Compound, Space group, System, Theory, Result
Bi3TaO7, P-1, electrons, HSE06 + spin-orbit coupling, Seebeck coefficient at 300 K (doping 1e+18 per cm³) -695 μV/K; Seebeck coefficient at 300 K (doping 1e+19 per cm³) -497 μV/K; Seebeck coefficient at 300 K (doping 1e+20 per cm³) -300 μV/K; Seebeck coefficient at 300 K (doping 1e+21 per cm³) -108 μV/K
CdBe4Te5, I-4m2, -, r2SCAN+rVV10, mean on site force constant (Cd) 95 N/m; mean on site force constant (Be) 99 N/m; mean on site force constant (Te) 135 N/m
YAlO3, Pmc2_1, -, DFT-r2SCAN, elastic constant (C44) 87.6 GPa; elastic constant (C55) 137 GPa; elastic constant (C66) 120 GPa
Ba2CaCr2O6, I4/mmm, at a temperature of 300 K, r2SCAN+U, median speed (heat carriers along the best direction) 2.2 km/s; median lifetime (heat carriers along the best direction) 8.6 ps
Sr3GaN3, P63/m, at 300 K, DFT-r2SCAN, lattice thermal conductivity (a) 4.5 W/(m K); lattice thermal conductivity (b) 4.5 W/(m K); lattice thermal conductivity (c) 6.8 W/(m K)
melilite-type La2Be2GeO7, -, -, DFT-r2SCAN, rms displacement along one axis at 298 K (La) 0.066 Å; rms displacement along one axis at 298 K (Be) 0.075 Å; rms displacement along one axis at 298 K (Ge) 0.058 Å; rms displacement along one axis at 298 K (O) 0.078 Å
HgCd7Te8, F-43m, -, r2SCAN and r2SCAN+rVV10, largest Pockels coefficient 8.56 pm/V; largest n3r 198 pm/V; largest n3r over the permittivity along the field 16.9 pm/V; refractive index 2.849
Ni2Ge, Pnma, -, DFT-r2SCAN, percent change of axes for 1 percent of volume (a) 0.59; percent change of axes for 1 percent of volume (b) 0.18; percent change of axes for 1 percent of volume (c) 0.24
Mg2B2O5, P21/c, -, DFT-r2SCAN, strongest infrared line 1419 cm-1; strongest infrared line's intensity 1680 km/mol; total infrared intensity 6806 km/mol; highest polar longitudinal frequency 1571 cm-1
PdB2O4, I-42d, -, DFT-r2SCAN, electronic permittivity 4.16; ionic permittivity 2.24; refractive index 2.04; birefringence 0.062; reflectance below the gap 0.117; electronic polarisability 7.96 Å³ per formula unit
PbZr3O8, I-42m, at a temperature of 300 K, DFT-r2SCAN, frequency below which heat is carried (50%) 132 cm-1; frequency below which heat is carried (90%) 428 cm-1
LiGaSi2O6, C2/c, -, DFT-r2SCAN, highest polar longitudinal frequency 1194 cm-1